Simulation summary

At the PBEsol, at 300 K with vibrations level, orthorhombic CaMg₉O₁₀ [Pmmm] shows an atomic volume at 300 K with phonon contributions (PBEsol) of 9.99 Å³ per atom.

According to PBEsol, at 300 K with vibrations, tetragonal LaRhGe₃ [I4mm] has an atomic volume at 300 K with phonon contributions (PBEsol) of 19.59 Å³ per atom.

According to PBEsol, at 300 K with vibrations, tetragonal RhHgPb [P4/mbm] has an atomic volume at 300 K with phonon contributions (PBEsol) of 21.26 Å³ per atom.

According to PBEsol, at 300 K with vibrations, monoclinic BaNi₂Ge₂ [C2/m] has an atomic volume at 300 K with phonon contributions (PBEsol) of 20.01 Å³ per atom.